Formula; Space group; Theory; Remark; Result
Sb2S3; P2_1/m; r2SCAN+rVV10; -; "in-plane electron mass 0.33 m_e; electron density-of-states effective mass 0.54 m_e; effective density of states in the conduction band at 300 K 9.9e+18 cm⁻³; energy separation between the two lowest conduction bands 0.46 eV; effective mass of holes 0.41 m_e; hole eff. mass (in-plane) 0.30 m_e"
ScAu2In; P4/mmm; DFT (r2SCAN); -; "Sc 3d PDOS at E_F (states/eV/Sc atom) 0.58; Au 5d PDOS at E_F (states/eV/Au atom) 0.061; In 5s PDOS at E_F (states/eV/In atom) 0.14; In 5p PDOS at E_F (states/eV/In atom) 0.33"
Sr3CaBr6Cl2; C2/m; r2SCAN+rVV10; -; "electron density-of-states effective mass 0.43 m_e; effective density of states in the conduction band at 300 K 7.2e+18 cm⁻³; energy separation between the two lowest conduction bands 0.03 eV; effective mass of holes 2.5 m_e; valence band DOS mass 2.8 m_e; effective DOS N_v (T = 300 K) 1.2e+20 cm⁻³"
C12H12O4; P21; r2SCAN+rVV10; -; energy separation between the two highest valence bands 0.33 eV
Sc3CrB7; Cmcm; DFT (r2SCAN); -; resistivity–mean free path product along the worst axis 119 ×10⁻¹⁶ Ω m²
τ-Ta2Ni21B6; -; DFT (r2SCAN); metallic, and in good metals electrons carry most of the heat; "Pugh's ductility index (B/G) 2.60; speed of longitudinal sound waves 6.38 km/s; transverse speed of sound 3.22 km/s; mean sound velocity v_m 3.61 km/s; characteristic Debye temperature Θ 503 K; minimum lattice contribution to the thermal conductivity 1.6 W m-1 K-1"
Cr2Ru5; C2/c; DFT (r2SCAN); -; "mean Bader atomic volume of chromium 10.0 Å³; mean Bader atomic volume of ruthenium 14.7 Å³"
Sr4ScV3O12; I4/mmm; r2SCAN+U shifted to the HSE06 gap; -; "computed energy difference ΔE (absorption onset minus band gap) 0.62 eV; photon energy at which the direct absorption coefficient reaches 10 μm⁻¹ 2.21 eV; absorption coefficient at 589 nm from direct transitions 0.15 per μm; maximum theoretical PV efficiency for a 0.5-micrometer-thick absorber (direct absorption only) 13.9 %"